Simulation summary

Ti<sub>2</sub>FePtSb<sub>2</sub> (titanium iron platinum antimonide) (I-42d, #122) by r2SCAN (remark: signs depend on the cell's orientation) -> Pockels coefficient (r63) 1.72 pm/V, Pockels coefficient (r41) 1.12 pm/V
CaGe<sub>4</sub>O<sub>9</sub> (C2, #5) by r2SCAN (remark: signs depend on the cell's orientation) -> Pockels coefficient (r43) 0.22 pm/V, Pockels coefficient (r52) 0.04 pm/V
BaAg2SnSeS3 (P1) by r2SCAN and r2SCAN+rVV10 (remark: signs depend on the cell's orientation) -> Pockels coefficient (r12) 0.43 pm/V, Pockels coefficient (r41) 0.42 pm/V, Pockels coefficient (r52) -0.26 pm/V, Pockels coefficient (r63) 0.20 pm/V, Pockels coefficient (r33) 0.19 pm/V, Pockels coefficient (r61) 0.03 pm/V
BeCN<sub>2</sub> (Cm, #8) by r2SCAN and r2SCAN+rVV10 (remark: signs depend on the cell's orientation) -> Pockels coefficient (r42) -4.94 pm/V, Pockels coefficient (r23) -4.19 pm/V, Pockels coefficient (r33) 3.23 pm/V, Pockels coefficient (r11) -2.62 pm/V, Pockels coefficient (r62) 1.76 pm/V, Pockels coefficient (r21) 1.11 pm/V